First-principles data

H_i in an a-Al₂O₃ stack between TiN(001) electrodes with 5.2 O/nm² in excess, 2.5 Å from the electrode's outer plane at interface 1, 8.6×10¹³ per cm²
functional: LAK
remark: one site in one model; not checked against measurements
E_form (EF = electrode Fermi level, μ referenced to molecular H₂): -0.04 eV

uncovered amorphous InGaZnO₄ surface, etch step (*Cl)(*O)2ZnCl → the surface without it + ZnCl2(g) (ZnCl2 leaving; once the site has reacted with 2 HCl), 1.16 nm² cell
functional: r²SCAN+rVV10
remark: one patch of a glass that a learned potential made; the saddle covers only part of the step
Bader charge on the reacting Cl atom in the transition state: -0.66 e

MoO(C₆H₆)(a) → Mo(C₆H₆)(a) + O(a) on the Mo(110) surface with a preadsorbed oxygen density of 10.7 atoms/nm², 1.12 nm² cell
functional: r²SCAN+rVV10//rev-vdW-DF2
remark: the same calculation in rev-vdW-DF2 missed its lab check on clean surfaces' barriers; the layer has a lower arrangement that the search missed; the barrier may be far too high, as the path may not begin at the reactant's lowest pose; the layer rearranges into a higher form than its reference, and a lower one may exist; only an estimate, as no saddle converged; it binds differently on the clean surface
transition-state energy relative to that on the clean surface, both referenced to the gas phase: 2.10 eV

bond-breaking step that turns adsorbed Ti(NH)I into adsorbed Ti(NH) plus iodine adatom on N/Ti-terminated TiN(100)
functional: rev-vdW-DF2
remark: this method puts whole depositions too far uphill
energy change of the surface reaction, each species adsorbed on its own: 1.29 eV

wurtzite CdS [P6₃mc], Ge substituting for Cd (Ge_Cd), with the pure elements as reservoirs
functional: rev-vdW-DF2 with HSE06 band edges
remark: not checked against measurements
E_form (EF at midgap): 1.17 eV
q minimizing the formation energy E_f(q) at EF = Eg/2 above the VBM: 2 e

reaction SiHC(CH3)(NCH3)2* → Me-amd* + SiH* on Ir(111), Me-amd: N,N'-dimethylacetamidinate
functional: harmonic transition-state theory on rev-vdW-DF2
remark: this method missed its lab check on barriers; no saddle, as the path falls straight to the products; a reactant or product has no intact minimum
log10(k_rev/s⁻¹) at 300 °C, per site at unit coverages: -4.5

gaseous GeEt3, name: triethylgermanium
functional: ωB97M-V//ωB97X-D3(BJ)
remark: not checked against measurements
vertical ionization energy: 6.99 eV
adiabatic ionization potential: 6.02 eV
EA_v: 0.58 eV
adiabatic electron affinity (EA_a): 1.32 eV
anion vertical electron detachment energy (VEDE): 1.80 eV

clean Ru(0001), Ru atom (in C10H9Ru; bonded to 10 C) of the adsorbed product of the step RuCp2 → C10H9Ru* + H* (RuCp2 dissociates at a C-H bond of a ring), coverage 0.99 per nm²
functional: RPBE ΔSCF on r²SCAN+rVV10 geometries
remark: not checked against measurements; the product may have lower forms; less sure for a transition metal in a compound
core-level Ru 3d5/2 binding-energy shift (relative to Ru bonded to 10 C in gaseous RuCp2, after adding the adsorbate-free surface's work function): -0.61 eV